First-principles data

amorphous SiO2 with 4.1 OH/nm², MoCl5 adsorbed on a full inhibitor layer of 1,2,4-triazole (bound by triazole + OH* → C2H2N3* + H2O; 3.4 per nm²), cell footprint 1.45 nm² by transition-state theory on optB88-vdW//r2SCAN+rVV10 (remark: not checked against measurements; one patch of a glass that a learned potential made; the slab has a lower form; with estimated vibrations) -> Arrhenius activation energy of molecular desorption (400 °C) 1.49 eV, log10 of the rate constant of molecular desorption in s⁻¹ (250 °C) 4.2, log10 of the rate constant of molecular desorption in s⁻¹ (400 °C) 7.4, log10 of the rate constant of molecular desorption in s⁻¹ (550 °C) 9.5
vacant O site in low-density amorphous InGaZnO4 (mass density 5.24 g/cm³), realization no. 6 of the 168-atom cell, electron chemical potential at the CBM, atomic reference ½O2 by HSE06 (relaxed in HSE06) (remark: a learned potential made the glass; not checked against measurements) -> formation energy at the most stable site (charge 0) 2.45 eV